{"compound": "alpha-Al2O3", "system": "Na-for-Al substitution, charge +1, spin 3/2, about C3 symmetry, nucleus: Al with 6 O at 1.85 to 1.97 Å, 2.92 Å from the atom with the most spin, mean of 3 alike", "method": "HSE06 hybrid DFT", "remark": "the ground state is unsure; the isotropic part lacks core polarization", "²⁷Al principal hyperfine constant Aii (smallest in magnitude) [MHz]": -1.87, "²⁷Al principal hyperfine constant Aii (middle in magnitude) [MHz]": -2.55, "largest-magnitude principal value of the ²⁷Al hyperfine tensor [MHz]": -2.79}
{"compound": "wurtzite AlN", "space_group": "P63mc, no. 186", "system": "Sb-for-N substitution, charge +3, spin 3/2, about C3v symmetry, nucleus: Al with 3 N at 1.82 to 1.83 Å and 1 Sb at 2.55 Å, 2.55 Å from the atom with the most spin, mean of 3 alike", "method": "HSE06 hybrid DFT", "remark": "the ground state is unsure; the isotropic part lacks core polarization", "²⁷Al principal hyperfine constant Aii (smallest in magnitude) [MHz]": 2.19, "²⁷Al principal hyperfine constant Aii (middle in magnitude) [MHz]": -10.3, "largest-magnitude principal value of the ²⁷Al hyperfine tensor [MHz]": -10.3}